Computed values

Calculations on double perovskite Sr2ErNbO6 (temperature: 300) with DFT (r2SCAN) yield a highest principal lattice thermal conductivity (LTC) at 300 K from an r2SCAN phonon BTE calculation of 3.10 W/m·K, a κ_L (avg., isotopically pure, 300 K, r2SCAN-BTE) of 2.98 W/m·K, a relative weight of four-phonon processes in the scattering of heat-conducting phonons at 300 K (r2SCAN Boltzmann transport) of 11.0 %, a phonon mean free path at which the normalized cumulative κ_L reaches 0.5 (BTE with r2SCAN, T = 300 K) of 21.3 nm, a r2SCAN-BTE κ_l ∥ a at 300 K of 2.93 W/m·K and a r2SCAN lattice thermal conductivity κ_L in the b direction at 300 K from the phonon Boltzmann equation of 2.91 W/m·K. Calculations on Cd4OS3 in Pmn21, #31 with DFT (r2SCAN) yield a bulk elastic modulus of 69 GPa. With r2SCAN+U with independent particles and r2SCAN+U's gap, we obtain for SrV4O10 in P-1, #2 (gap: own, wavelength: 633, thickness: 200) a polarization anisotropy of the absorption onset of 2.02 eV, an absorption coefficient at 633 nm of 10.85 per μm, a theoretical maximum solar cell efficiency for a film 200 nm thick of 28.5 % and an electronic contribution to the relative permittivity at the independent-particle level of 6.06. Calculations on stannite copper zinc silicon selenide with hybrid DFT (HSE06) yield a calculated band gap of 1.61 eV. Measurements on Cu2ZnSiSe4 (orthorhombic, wurtzite-derived, Pmn21) find a band gap of 2.2 eV. With DFT (r2SCAN), we obtain for Li4Ge3SiO10 in P1, #1 a modulus of rigidity (G) of 35 GPa and an elastic modulus (E) of 87 GPa. With DFT (PBEsol), we obtain for the (411) surface of Nb4CrSi3 in I4/mcm, #140 (treated as non-magnetic) a surface energy of 2.62 J/m^2. Calculations on Sc5AsSe4 in Immm, #71 with isotropic Eliashberg theory in r2SCAN yield an isotropic Eliashberg T_c (r2SCAN, SOC-corrected where applicable) of 3.1 K. Calculations on ZrNb2C2 in R-3m, #166 with DFT (r2SCAN) yield a net spin moment of 0.00 μ_B/atom. With DFT (r2SCAN), we obtain for Sc5CS4 in I4/m, #87 an electrical resistivity due to phonon scattering at 300 K in the direction of highest conductivity, calculated with r²SCAN of 22.45 μΩ-cm. With r2SCAN+DMFT at 600 K with no U on the anions, we obtain for GaTi3N2 in P63/mmc, #194 a DMFT optical spectral weight below 0.5 eV relative to band theory of 102 %, a daylight transmittance of a 10 nm film of the metal from dynamical mean-field theory of 27 %, a solar absorptance α_s of a planar surface (DMFT) of 39.1 %, an optical absorption coefficient α at λ = 5000 nm (DMFT) of 24.0 per μm, a reflectance at a wavelength of 5000 nm from dynamical mean-field theory of 82 % and a calculated paramagnetic-state gap in the dynamical mean-field theory calculation of optical properties of 0.0 eV. Calculations on FeIrO4 in P2/c, #13 with DFT (r2SCAN) yield a formation enthalpy of -1.14 eV per atom. Calculations on the (110) surface of Cu3PSe3S in Cm, #8 with DFT (r2SCAN) (remark: may be polar) yield a surface energy of 0.43 J/m^2. Calculations on D019 yttrium trialuminide in P63/mmc, #194 with DFT (PBEsol) yield a resistivity ρ at 300 K of 18.0 μΩ-cm. Calculations on BaSrHfZrO6 in F-43m, #216 with DFT (r2SCAN) yield a density ρ of 6.80 g/cm3, a decomposition energy (negative if stable) of 26 meV/atom and an atomization energy per atom of 6.89 eV per atom. With Boltzmann equation in r2SCAN+rVV10, with Cd's mass set to 56.2, we obtain for chalcopyrite CdSnP2 in I-42d (temperature: 300, mass of: Cd, mass: 56.2) a κ_l,avg (300 K, BTE, r2SCAN, mass of one element modified) of 24.21 W/m·K, a largest principal value of the r2SCAN BTE lattice thermal conductivity tensor at 300 K with the mass of one element artificially altered of 25.78 W/m·K, a minimum over directions of the lattice thermal conductivity κ_l at 300 K from r2SCAN Boltzmann transport with mass substitution on one element of 23.42 W/m·K, a κ_L,max/κ_L,min at 300 K (r²SCAN, BTE, mass of one element modified) of 1.10, an orientationally averaged lattice thermal conductivity κ_l at 300 K with monoisotopic elements and mass substitution on one species (Peierls–Boltzmann equation, r2SCAN) of 25.86 W/m·K and a mean relative phonon linewidth at 300 K (BTE, r2SCAN, one element's mass changed) of 0.50 %. Calculations on InAl2P3 in Cc, #9 with DFT (r2SCAN) yield an EPC constant λ at a p-type doping level of 0.1 holes/atom (r2SCAN) of 0.38, an ω_log (r2SCAN, 0.1 holes/atom) of 19.2 meV, a r2SCAN superconducting transition temperature from anisotropic theory with 0.1 holes per atom of 0.5 K and a superconducting T_c at 0.1 holes/atom (r2SCAN) of 0.5 K.